Computed values

* hexagonal close-packed Rh: rSCAN (remark: doubtful) mean magnitude of the group velocity on the Fermi surface 3.976 10⁵ m/s
* ordered In₀.₅Ga₀.₅Sb [Cm, monoclinic]: PBEsol (remark: doubtful) mean magnitude of the group velocity on the Fermi surface 8.873 10⁵ m/s